Computed values

Crystal; System; Functional; Remark; E_B(Cl 2p3/2) (adsorbate-free surface E_vac = 0, calibrated to one experimental line) [eV]
hydroxylated wurtzite ZnO(0001), with 5.6 bridging OH per nm²; Cl atom (bonded to Al) of intact adsorbed AlCl3, coverage 0.92 per nm²; PBEsol ΔSCF on r²SCAN+rVV10 geometries; "its lab check passed, but had no case like this; the slab has an unscreened polarization field; partly dissociated, with a bond stretched by over 18%; the slab's own field lowers the top's lines by roughly 0.2 eV against the substrate's; at best metastable, as a reacted form is lower; a bond of the surface opens"; 201.83